{"compound": "tetragonal SnSi₃", "space_group": "P4̄m2", "method": "GGA-PBE", "mixing enthalpy (reference states: Si and Sn, both in space group Fd3̄m) [meV atom⁻¹]": 126.7}